With PET-OMat-S (machine-learned potential), we obtain for Heusler NbCo$_2$Al a V/N of 13.3 Å^3/atom.
With PET-OMat-S (machine-learned potential), we obtain for Au9CuAg2 (space group Cmmm) a V/N of 17.4 Å^3/atom.
With r2SCAN meta-GGA, we obtain for Mg2Zr2PdPt3 (space group Imm2) a V/N of 17.8 Å^3/atom.
With PET-MAD-S 1.6 (machine-learned potential), we obtain for tetragonal Nb$_5$Pd$_4$Au (space group P4/mmm) a V/N of 16.3 Å^3/atom.